DFT results

| Formula | Space group | Theory | Remark | Result |
|---|---|---|---|---|
| RuGdSr2O6 | C2/m, No. 12 | r²SCAN | - | mean combined spin moment of each Gd atom and the polarization it induces 6.96 μ_B; mean combined spin moment of each Ru atom and the polarization it induces 2.89 μ_B |
| RhAg2F6 | P42/mnm, No. 136 | r²SCAN | - | mean combined spin moment of each Rh atom and the polarization it induces 1 μ_B |
| VPaRbO5 | C2/c, No. 15 | r²SCAN | - | mean combined spin moment of each V atom and the polarization it induces 1 μ_B |
| IrGaSrO5 | C2/c, No. 15 | r²SCAN | With all its spins parallel, the crystal lies 26 meV per spin above this order in r2SCAN, which is far less than in the model. So its spins don't follow the model, and none of these values can be relied on | mean combined spin moment of each Ir atom and the polarization it induces 1.55 μ_B |
| FrFeCr2O8 | P-3 | r2SCAN+U | - | mean combined spin moment of each Fe atom and the polarization it induces 5 μ_B |
| TaMnSr2O6 | C2/m, No. 12 | r2SCAN+U | Some of its fitted couplings may be false, so none of these values can be relied on | mean combined spin moment of each Mn atom and the polarization it induces 4 μ_B |
| Rh3FeZr8 | C222, No. 21 | r²SCAN | - | mean combined spin moment of each Fe atom and the polarization it induces 2.3 μ_B |
| FePrGe3 | I4mm, No. 107 | r²SCAN | - | mean combined spin moment of each Fe atom and the polarization it induces 1.06 μ_B |
| Mn2La2BaO7 | I4/mmm, No. 139 | r²SCAN | - | mean combined spin moment of each Mn atom and the polarization it induces 3.99 μ_B |
| OsGd2LiO6 | P21/c, No. 14 | r²SCAN | - | mean combined spin moment of each Gd atom and the polarization it induces 7 μ_B; mean combined spin moment of each Os atom and the polarization it induces 3 μ_B |
| Mg6MnO8 | Fm-3m | r2SCAN+U | - | mean combined spin moment of each Mn atom and the polarization it induces 3 μ_B |
| CuNiCoSe4 | Imma | r²SCAN | - | mean combined spin moment of each Ni atom and the polarization it induces 0.27 μ_B |
| FeSO3 | R-3, No. 148 | r2SCAN+U | - | mean combined spin moment of each Fe atom and the polarization it induces 4 μ_B |
| CrBaNaH6 | F-43m, No. 216 | r²SCAN | - | mean combined spin moment of each Cr atom and the polarization it induces 3 μ_B |
| CuLi4P6O18 | P1, No. 1 | r2SCAN+U | - | mean combined spin moment of each Cu atom and the polarization it induces 1 μ_B |
| ZrTiPdIn | P4mm | r²SCAN | - | mean combined spin moment of each Ti atom and the polarization it induces 0.77 μ_B |
| FeMnY2 | R3m, No. 160 | r²SCAN | - | mean combined spin moment of each Mn atom and the polarization it induces 1.93 μ_B; mean combined spin moment of each Fe atom and the polarization it induces 1.38 μ_B |
| FeSbO4 | I-4m2, No. 119 | r²SCAN | - | mean combined spin moment of each Fe atom and the polarization it induces 4.74 μ_B |
| Mn4TaMg | F-43m, No. 216 | r²SCAN | - | mean combined spin moment of each Mn atom and the polarization it induces 2.23 μ_B |
| C6H8MnO4 | C2/c, No. 15 | r2SCAN+rVV10 | - | mean combined spin moment of each Mn atom and the polarization it induces 5 μ_B |
| CrNbN | P4/nmm | r²SCAN | With all its spins parallel, the crystal lies 50 meV per spin above this order in r2SCAN, which is far less than in the model. So its spins don't follow the model, and none of these values can be relied on | mean combined spin moment of each Cr atom and the polarization it induces 0.99 μ_B |
| InPtBa2O6 | Fm-3m, No. 225 | r²SCAN | - | mean combined spin moment of each Pt atom and the polarization it induces 0.99 μ_B |
| HfCoCa2O6 | P21/c, No. 14 | r2SCAN+U | Some of its fitted couplings may be false, so none of these values can be relied on | mean combined spin moment of each Co atom and the polarization it induces 1 μ_B |
| Cr4GaLiSe8 | F-43m, No. 216 | r²SCAN | - | mean combined spin moment of each Cr atom and the polarization it induces 3 μ_B |
| NH4WCl6 | C2/c, No. 15 | r2SCAN+U+rVV10 | - | mean combined spin moment of each W atom and the polarization it induces 1 μ_B |
| KNaFe2Br6 | C2/c | r2SCAN+U+rVV10 | - | mean combined spin moment of each Fe atom and the polarization it induces 4 μ_B |
| Tl3TiCl6 | P21/c | r2SCAN+U+rVV10 | - | mean combined spin moment of each Ti atom and the polarization it induces 1 μ_B |
| PbCrO4B | Pnma, No. 62 | r2SCAN+U | - | mean combined spin moment of each Cr atom and the polarization it induces 3 μ_B |
| V3Mg2O8 | P63mc, No. 186 | r2SCAN+U | - | mean combined spin moment of each V atom and the polarization it induces 1 μ_B |
| Al2MnCr3 | P4mm, No. 99 | r²SCAN | - | mean combined spin moment of each Mn atom and the polarization it induces 3.22 μ_B |
| MnCsPO3F3 | C2221, No. 20 | r2SCAN+U | - | mean combined spin moment of each Mn atom and the polarization it induces 4 μ_B |
| FeCaSi2O6 | C2/c, No. 15 | r2SCAN+U | - | mean combined spin moment of each Fe atom and the polarization it induces 4 μ_B |